First-principles data

amorphous Al2O3 film surface with an areal OH density of 7.2/nm², MoCl5 adsorbed on a full inhibitor layer of 1,2,4-triazole (bound by triazole + OH* → C2H2N3* + H2O; 2.7 per nm²), less one molecule per cell,, lateral cell area 1.11 nm², under 10 Pa of gas by transition-state theory on r²SCAN+rVV10 (remark: not checked against measurements; one patch of a glass that a learned potential made; the slab has a lower form; with estimated vibrations) → log10(equilibrium coverage) of the molecularly adsorbed species at 400 °C, as a fraction of sites and with reactions neglected -1.2
gas-phase reaction [Al(SMe)3]2 → 2 Al(SMe)3 by a collision-limit estimate on PBE0-D3(BJ) (remark: not checked against measurements) → upper-bound log10 k(p→∞) at 200 °C, with k in s⁻¹ -0.7, upper-bound log10 k(p→∞) at 300 °C, with k in s⁻¹ 2.8, upper-bound log10 k(p→∞) at 400 °C, with k in s⁻¹ 5.2